Relaxed structures from a DFT study of a neutral P atom on As's site in clean AlAs(110)

They can include metastable forms and reference structures, such as a clean host or a free molecule. Learned potentials proposed many of the starting structures, and made any amorphous part.

A slab (Al54As53H12P), relaxed in r2SCAN+rVV10 with the first 24 atoms held:
120
Lattice="12.0183 0 0 0 11.331 0 0 0 30" pbc="T T F"
H 0 0.912 6
H 4.006 0.912 6
H 8.012 0.912 6
H 2.003 3.366 6.041
H 6.009 3.366 6.041
H 10.015 3.366 6.041
H 0 6.578 6
H 4.006 6.578 6
H 8.012 6.578 6
H 2.003 9.031 6.041
H 6.009 9.031 6.041
H 10.015 9.031 6.041
Al 0 0 7.29
Al 4.006 0 7.29
Al 8.012 0 7.29
As 2.003 4.249 7.29
As 6.009 4.249 7.29
As 10.015 4.249 7.29
Al 0 5.665 7.29
Al 4.006 5.665 7.29
Al 8.012 5.665 7.29
As 2.003 9.915 7.29
As 6.009 9.915 7.29
As 10.015 9.915 7.29
As 0 1.34 9.324
As 4.006 1.34 9.324
As 8.012 1.34 9.324
Al 2.003 2.753 9.257
Al 6.009 2.754 9.257
Al 10.015 2.754 9.257
As 0 7.006 9.324
As 4.006 7.006 9.324
As 8.012 7.006 9.324
Al 2.003 8.419 9.257
Al 6.009 8.419 9.257
Al 10.015 8.419 9.257
As 2.003 4.168 11.272
As 6.009 4.168 11.274
As 10.015 4.168 11.274
Al 0 5.584 11.309
Al 4.006 5.584 11.309
Al 8.012 5.584 11.309
As 2.003 9.834 11.273
As 6.009 9.834 11.274
As 10.015 9.834 11.274
Al 0 11.249 11.309
Al 4.006 11.249 11.309
Al 8.012 11.249 11.309
As 0 1.339 13.302
As 4.006 1.339 13.302
As 8.012 1.339 13.303
Al 2.003 2.755 13.285
Al 6.009 2.755 13.286
Al 10.015 2.755 13.286
As 0 7.005 13.302
As 4.006 7.005 13.302
As 8.012 7.004 13.303
Al 2.003 8.42 13.286
Al 6.009 8.42 13.287
Al 10.015 8.42 13.287
As 2.003 4.169 15.294
As 6.01 4.169 15.297
As 10.015 4.169 15.297
Al 0 5.585 15.298
Al 4.006 5.585 15.298
Al 8.012 5.586 15.299
As 2.003 9.834 15.296
As 6.01 9.834 15.297
As 10.015 9.834 15.297
Al 0 11.25 15.298
Al 4.007 11.25 15.298
Al 8.012 11.251 15.299
As -0.001 1.342 17.292
As 4.007 1.342 17.292
As 8.012 1.341 17.294
Al 2.003 2.759 17.306
Al 6.01 2.76 17.311
Al 10.015 2.76 17.311
As 0 7.009 17.292
As 4.006 7.009 17.292
As 8.012 7.009 17.295
Al 2.003 8.426 17.31
Al 6.009 8.427 17.313
Al 10.015 8.426 17.313
As 2.003 4.154 19.324
As 6.008 4.157 19.331
As 10.016 4.157 19.331
Al 0.002 5.588 19.282
Al 4.004 5.588 19.282
Al 8.012 5.587 19.285
As 2.003 9.824 19.329
As 6.007 9.821 19.335
As 10.017 9.821 19.335
Al 0.001 11.256 19.284
Al 4.005 11.256 19.284
Al 8.012 11.252 19.286
As 0.003 1.362 21.296
As 4.003 1.362 21.296
As 8.012 1.361 21.295
As 0.004 7.024 21.296
As 4.003 7.024 21.296
As 8.012 7.022 21.298
Al 2.003 2.791 21.404
Al 6.007 2.781 21.402
Al 10.017 2.782 21.402
Al 6.008 8.445 21.407
Al 10.016 8.445 21.407
Al 2.003 8.451 21.399
Al 0.035 5.156 22.829
Al 3.972 5.156 22.83
Al 8.012 5.174 22.858
Al 0 10.843 22.853
Al 4.006 10.843 22.853
Al 8.012 10.842 22.853
P 2.003 4.053 23.395
As 5.991 4.016 23.53
As 10.033 4.016 23.53
As 2.003 9.678 23.532
As 6.009 9.68 23.535
As 10.016 9.68 23.535

A slab (Al54As53H12P), relaxed in r2SCAN+rVV10 with the first 24 atoms held:
120
Lattice="12.0183 0 0 0 11.331 0 0 0 30" pbc="T T F"
H 0 0.912 6
H 4.006 0.912 6
H 8.012 0.912 6
H 2.003 3.366 6.041
H 6.009 3.366 6.041
H 10.015 3.366 6.041
H 0 6.578 6
H 4.006 6.578 6
H 8.012 6.578 6
H 2.003 9.031 6.041
H 6.009 9.031 6.041
H 10.015 9.031 6.041
Al 0 0 7.29
Al 4.006 0 7.29
Al 8.012 0 7.29
As 2.003 4.249 7.29
As 6.009 4.249 7.29
As 10.015 4.249 7.29
Al 0 5.665 7.29
Al 4.006 5.665 7.29
Al 8.012 5.665 7.29
As 2.003 9.915 7.29
As 6.009 9.915 7.29
As 10.015 9.915 7.29
As 0 1.34 9.325
As 4.006 1.34 9.324
As 8.012 1.34 9.325
Al 2.003 2.754 9.257
Al 6.009 2.754 9.257
Al 10.015 2.753 9.257
As 0 7.006 9.324
As 4.006 7.006 9.325
As 8.012 7.006 9.324
Al 2.003 8.419 9.257
Al 6.009 8.419 9.257
Al 10.015 8.419 9.257
As 2.003 4.169 11.273
As 6.009 4.169 11.273
As 10.015 4.168 11.274
Al 0 5.584 11.308
Al 4.006 5.584 11.31
Al 8.013 5.584 11.308
As 2.003 9.834 11.273
As 6.009 9.834 11.273
As 10.015 9.834 11.273
Al 0 11.249 11.31
Al 4.006 11.249 11.309
Al 8.012 11.249 11.31
As 0 1.339 13.303
As 4.006 1.339 13.301
As 8.012 1.339 13.303
Al 2.003 2.755 13.286
Al 6.009 2.755 13.286
Al 10.015 2.755 13.286
As -0.001 7.005 13.302
As 4.006 7.004 13.305
As 8.013 7.005 13.302
Al 2.003 8.42 13.285
Al 6.009 8.42 13.285
Al 10.015 8.422 13.287
As 2.003 4.169 15.296
As 6.01 4.169 15.296
As 10.015 4.164 15.299
Al 4.006 5.584 15.302
Al 8.014 5.584 15.297
Al 12.017 5.584 15.297
As 2.003 9.835 15.293
As 6.009 9.835 15.293
As 10.015 9.837 15.297
Al 0.002 11.253 15.301
Al 4.006 11.251 15.297
Al 8.011 11.253 15.301
As 0.006 1.342 17.299
As 4.006 1.343 17.292
As 8.006 1.342 17.299
Al 2.008 2.765 17.313
Al 6.004 2.765 17.313
Al 10.015 2.753 17.313
As -0.001 7.007 17.29
As 4.006 7.009 17.296
As 8.013 7.007 17.29
Al 2.003 8.426 17.305
Al 6.009 8.426 17.305
Al 10.015 8.426 17.309
As 10.015 4.147 19.332
As 2.012 4.165 19.333
As 6.001 4.165 19.333
Al 4.006 5.618 19.307
Al 8.014 5.582 19.278
Al 12.017 5.582 19.278
As 2.01 9.813 19.329
As 6.002 9.813 19.329
As 10.015 9.827 19.326
Al 0.007 11.251 19.29
Al 4.006 11.253 19.281
Al 8.005 11.251 19.29
As 0.007 1.356 21.305
As 4.006 1.358 21.296
As 8.005 1.356 21.305
As 0.008 7.027 21.278
P 4.006 7.024 21.252
As 8.004 7.027 21.278
Al 2.008 2.79 21.404
Al 6.004 2.79 21.404
Al 10.015 2.774 21.408
Al 2.051 8.404 21.379
Al 5.961 8.404 21.379
Al 10.015 8.447 21.39
Al 4.006 5.244 22.779
Al 8.015 5.184 22.837
Al 12.016 5.184 22.837
Al 0.008 10.815 22.837
Al 4.006 10.828 22.84
Al 8.004 10.815 22.837
As 10.015 4.021 23.529
As 2.026 4.063 23.509
As 5.986 4.063 23.509
As 2.015 9.642 23.507
As 5.997 9.643 23.507
As 10.015 9.667 23.525

A slab (Al54As53H12P), relaxed in r2SCAN+rVV10 with the first 24 atoms held:
120
Lattice="12.0183 0 0 0 11.331 0 0 0 30" pbc="T T F"
H 0 0.912 6
H 4.006 0.912 6
H 8.012 0.912 6
H 2.003 3.366 6.041
H 6.009 3.366 6.041
H 10.015 3.366 6.041
H 0 6.578 6
H 4.006 6.578 6
H 8.012 6.578 6
H 2.003 9.031 6.041
H 6.009 9.031 6.041
H 10.015 9.031 6.041
Al 0 0 7.29
Al 4.006 0 7.29
Al 8.012 0 7.29
As 2.003 4.249 7.29
As 6.009 4.249 7.29
As 10.015 4.249 7.29
Al 0 5.665 7.29
Al 4.006 5.665 7.29
Al 8.012 5.665 7.29
As 2.003 9.915 7.29
As 6.009 9.915 7.29
As 10.015 9.915 7.29
As 0 1.341 9.324
As 4.006 1.341 9.324
As 8.012 1.34 9.324
Al 2.003 2.755 9.259
Al 6.009 2.754 9.257
Al 10.015 2.754 9.257
As 0 7.005 9.324
As 4.006 7.005 9.324
As 8.012 7.006 9.324
Al 2.003 8.419 9.256
Al 6.009 8.419 9.257
Al 10.016 8.419 9.257
As 2.003 4.167 11.279
As 6.01 4.168 11.274
As 10.014 4.168 11.274
Al 0 5.583 11.309
Al 4.006 5.583 11.309
Al 8.012 5.586 11.309
As 2.003 9.834 11.272
As 6.009 9.834 11.273
As 10.016 9.834 11.273
Al 0 11.249 11.308
Al 4.006 11.249 11.308
Al 8.012 11.249 11.308
As 0 1.339 13.301
As 4.006 1.339 13.301
As 8.012 1.335 13.303
Al 2.003 2.754 13.294
Al 6.01 2.753 13.285
Al 10.014 2.753 13.285
As 0 7.005 13.301
As 4.006 7.005 13.301
As 8.012 7.008 13.302
Al 2.003 8.421 13.284
Al 6.007 8.423 13.287
Al 10.017 8.423 13.287
As 2.003 4.167 15.307
As 6.009 4.168 15.293
As 10.016 4.168 15.293
Al 0.002 5.584 15.294
Al 4.004 5.584 15.294
Al 8.012 5.583 15.293
As 2.003 9.835 15.295
As 6.003 9.834 15.3
As 10.022 9.834 15.3
Al 8.012 11.244 15.299
Al 0.005 11.258 15.301
Al 4.001 11.258 15.301
As 8.012 1.342 17.288
As 0.009 1.356 17.294
As 3.997 1.356 17.294
Al 6.009 2.759 17.308
Al 10.015 2.759 17.308
As 0.007 6.995 17.295
As 3.999 6.995 17.295
As 8.012 7.005 17.287
Al 2.003 8.421 17.306
Al 6.004 8.415 17.309
Al 10.02 8.415 17.309
Al 2.003 2.794 17.352
P 2.003 4.163 19.31
As 5.999 4.159 19.324
As 10.026 4.159 19.324
Al 0.047 5.552 19.274
Al 3.959 5.552 19.274
Al 8.012 5.588 19.278
As 2.003 9.821 19.323
As 6.009 9.819 19.32
As 10.016 9.819 19.32
Al 4.008 11.252 19.272
Al 8.012 11.25 19.275
Al 12.017 11.252 19.272
As 0.008 1.373 21.268
As 3.998 1.373 21.268
As 8.012 1.359 21.284
Al 2.003 2.819 21.32
As 0.008 7.013 21.274
As 3.998 7.013 21.274
As 8.012 7.024 21.288
Al 6.009 2.782 21.392
Al 10.016 2.782 21.392
Al 2.003 8.446 21.395
Al 6.002 8.44 21.385
Al 10.022 8.44 21.385
Al 4.008 5.175 22.84
Al 8.012 5.174 22.845
Al 12.016 5.175 22.84
Al 8.012 10.836 22.833
Al 0.009 10.857 22.829
Al 3.997 10.857 22.829
As 2.003 3.997 23.482
As 6.009 4.011 23.525
As 10.015 4.011 23.525
As 2.003 9.686 23.52
As 5.998 9.685 23.508
As 10.026 9.684 23.508

A slab (Al54As53H12P), relaxed in r2SCAN+rVV10 with the first 24 atoms held:
120
Lattice="12.0183 0 0 0 11.331 0 0 0 30" pbc="T T F"
H 0 0.912 6
H 4.006 0.912 6
H 8.012 0.912 6
H 2.003 3.366 6.041
H 6.009 3.366 6.041
H 10.015 3.366 6.041
H 0 6.578 6
H 4.006 6.578 6
H 8.012 6.578 6
H 2.003 9.031 6.041
H 6.009 9.031 6.041
H 10.015 9.031 6.041
Al 0 0 7.29
Al 4.006 0 7.29
Al 8.012 0 7.29
As 2.003 4.249 7.29
As 6.009 4.249 7.29
As 10.015 4.249 7.29
Al 0 5.665 7.29
Al 4.006 5.665 7.29
Al 8.012 5.665 7.29
As 2.003 9.915 7.29
As 6.009 9.915 7.29
As 10.015 9.915 7.29
As 0 1.341 9.324
As 4.006 1.341 9.323
As 8.012 1.341 9.324
Al 2.003 2.754 9.257
Al 6.009 2.754 9.257
Al 10.015 2.753 9.256
As -0.001 7.006 9.324
As 4.006 7.004 9.328
As 8.013 7.006 9.324
Al 2.003 8.418 9.256
Al 6.009 8.418 9.256
Al 10.015 8.42 9.257
As 2.003 4.169 11.273
As 6.009 4.169 11.273
As 10.015 4.164 11.274
Al -0.001 5.582 11.308
Al 4.006 5.583 11.317
Al 8.013 5.582 11.308
As 2.004 9.834 11.271
As 6.009 9.834 11.271
As 10.015 9.838 11.273
Al 4.006 11.25 11.307
Al 0.002 11.251 11.309
Al 8.01 11.251 11.31
As 0.007 1.338 13.306
As 4.006 1.34 13.3
As 8.005 1.338 13.306
Al 10.015 2.747 13.286
Al 2.008 2.762 13.289
Al 6.004 2.762 13.289
As 0 7.004 13.299
As 4.006 7.003 13.314
As 8.012 7.004 13.299
Al 2.005 8.419 13.282
Al 6.007 8.419 13.282
Al 10.015 8.418 13.281
As 2.013 4.182 15.298
As 6 4.182 15.298
As 10.015 4.167 15.291
Al 0 5.583 15.294
Al 4.006 5.621 15.34
Al 8.012 5.583 15.294
As 2.011 9.82 15.299
As 6.001 9.82 15.299
As 10.015 9.832 15.29
Al 0.006 11.24 15.297
Al 4.006 11.246 15.292
Al 8.006 11.24 15.297
As 0.002 1.341 17.283
As 4.006 1.342 17.283
As 8.01 1.341 17.283
Al 2.004 2.76 17.301
Al 6.009 2.76 17.301
Al 10.015 2.755 17.302
As 0.011 7.01 17.284
P 4.006 7.008 17.281
As 8.002 7.01 17.284
Al 2.05 8.387 17.301
Al 5.962 8.387 17.301
Al 10.015 8.424 17.302
Al 4.006 5.623 19.218
As 2.013 4.171 19.308
As 5.999 4.171 19.308
As 10.015 4.155 19.318
Al 0 5.587 19.27
Al 8.013 5.587 19.27
As 2.011 9.807 19.309
As 6.001 9.807 19.309
As 10.015 9.82 19.32
Al 0.006 11.243 19.264
Al 4.006 11.249 19.27
Al 8.006 11.242 19.264
As 0.008 1.36 21.269
As 4.006 1.359 21.276
As 8.005 1.36 21.269
As 0 7.024 21.282
As 4.006 7.025 21.255
As 8.013 7.024 21.282
Al 2.009 2.791 21.38
Al 6.003 2.791 21.38
Al 10.015 2.775 21.384
Al 2.005 8.447 21.388
Al 6.008 8.447 21.388
Al 10.015 8.448 21.392
Al -0.001 5.173 22.836
Al 4.006 5.177 22.818
Al 8.013 5.173 22.836
Al 0.004 10.847 22.834
Al 4.006 10.843 22.836
Al 8.008 10.847 22.834
As 2.007 4.015 23.513
As 6.006 4.015 23.513
As 10.015 4.005 23.516
As 2.004 9.68 23.517
As 6.009 9.68 23.517
As 10.015 9.69 23.517

A slab (Al54As53H12P), relaxed in r2SCAN+rVV10 with the first 24 atoms held:
120
Lattice="12.0183 0 0 0 11.331 0 0 0 30" pbc="T T F"
H 0 0.912 6
H 4.006 0.912 6
H 8.012 0.912 6
H 2.003 3.366 6.041
H 6.009 3.366 6.041
H 10.015 3.366 6.041
H 0 6.578 6
H 4.006 6.578 6
H 8.012 6.578 6
H 2.003 9.031 6.041
H 6.009 9.031 6.041
H 10.015 9.031 6.041
Al 0 0 7.29
Al 4.006 0 7.29
Al 8.012 0 7.29
As 2.003 4.249 7.29
As 6.009 4.249 7.29
As 10.015 4.249 7.29
Al 0 5.665 7.29
Al 4.006 5.665 7.29
Al 8.012 5.665 7.29
As 2.003 9.915 7.29
As 6.009 9.915 7.29
As 10.015 9.915 7.29
As 0.006 1.339 9.327
As 4.006 1.341 9.323
As 8.006 1.339 9.327
Al 10.015 2.748 9.256
Al 2.008 2.759 9.26
Al 6.004 2.759 9.26
As 0.001 7.006 9.322
As 4.006 7.003 9.332
As 8.011 7.006 9.322
Al 2.006 8.418 9.254
Al 6.007 8.418 9.254
Al 10.015 8.416 9.254
As 2.013 4.181 11.275
As 6 4.181 11.275
As 10.015 4.166 11.268
Al 0 5.581 11.305
Al 4.006 5.618 11.348
Al 8.012 5.581 11.305
As 2.011 9.82 11.277
As 6.001 9.82 11.277
As 10.015 9.833 11.267
Al 0.006 11.239 11.307
Al 4.006 11.245 11.304
Al 8.006 11.239 11.307
As 0.002 1.337 13.293
As 4.006 1.339 13.294
As 8.01 1.337 13.293
Al 10.015 2.75 13.277
Al 2.003 2.755 13.277
Al 6.009 2.755 13.277
As 0.01 7.006 13.293
P 4.006 7.004 13.289
As 8.002 7.006 13.293
Al 2.05 8.382 13.277
Al 5.962 8.382 13.277
Al 10.015 8.418 13.277
Al 4.006 5.62 15.233
As 2.013 4.182 15.275
As 6 4.182 15.275
As 10.015 4.167 15.284
Al 0 5.583 15.284
Al 8.012 5.583 15.284
As 2.011 9.819 15.275
As 6.001 9.819 15.275
As 10.015 9.832 15.285
Al 0.006 11.24 15.28
Al 4.006 11.246 15.286
Al 8.006 11.24 15.28
As 0.007 1.342 17.269
As 4.006 1.343 17.276
As 8.005 1.342 17.269
Al 2.008 2.767 17.289
Al 6.004 2.767 17.289
Al 10.015 2.752 17.292
As 0 7.008 17.278
As 4.006 7.007 17.258
As 8.012 7.008 17.278
Al 2.005 8.424 17.296
Al 6.007 8.424 17.296
Al 10.015 8.424 17.298
As 2.003 4.156 19.312
As 6.009 4.156 19.312
As 10.015 4.151 19.312
Al 4.006 5.586 19.251
Al 8.013 5.586 19.266
Al 12.017 5.586 19.266
As 2.003 9.823 19.313
As 6.009 9.823 19.313
As 10.015 9.827 19.313
Al 0.002 11.257 19.264
Al 4.006 11.255 19.267
Al 8.01 11.257 19.264
As 0.001 1.36 21.276
As 4.006 1.36 21.278
As 8.011 1.36 21.276
As -0.001 7.026 21.275
As 4.006 7.025 21.262
As 8.013 7.026 21.275
Al 2.004 2.784 21.385
Al 6.009 2.784 21.385
Al 10.015 2.782 21.387
Al 2.003 8.448 21.383
Al 6.009 8.448 21.383
Al 10.015 8.451 21.384
Al -0.001 5.179 22.834
Al 4.006 5.18 22.827
Al 8.013 5.179 22.834
Al 0.001 10.842 22.834
Al 4.006 10.841 22.835
Al 8.011 10.842 22.834
As 2.004 4.018 23.514
As 6.008 4.018 23.514
As 10.015 4.015 23.516
As 2.003 9.677 23.515
As 6.009 9.677 23.515
As 10.015 9.68 23.516
